DFT results

| Compound | Case | Method | Remark | Quadrupole coupling C_Q of ¹⁷O [MHz] |
|---|---|---|---|---|
| amorphous In-Zn oxide (In:Zn = 2:1) | O atom (bonded to 2 In and 2 Zn; 3.02 Å from the defect) at an O vacancy holding one H (charge +1; as H on metal; the missing O was bonded to 3 In; nearest metals In at 1.7 Å, In at 2.0 Å, In at 3.3 Å, Zn at 3.5 Å and In at 3.6 Å) | LAK on r2SCAN geometries | such values missed their lab check; a learned potential made the glass; includes a lasting rearrangement of the glass | 2.40 |
| amorphous Ga-Zn oxide (Ga:Zn = 2:1) | O atom (bonded to 2 Ga and 1 Zn; 2.79 Å from the defect) at interstitial H (charge +1; as a hydroxyl; nearest metals Ga at 2.3 Å, Zn at 2.4 Å, Ga at 2.5 Å, Ga at 2.5 Å and Zn at 2.6 Å) | HSE06 on r2SCAN geometries | such values missed their lab check; a learned potential made the glass | 5.22 |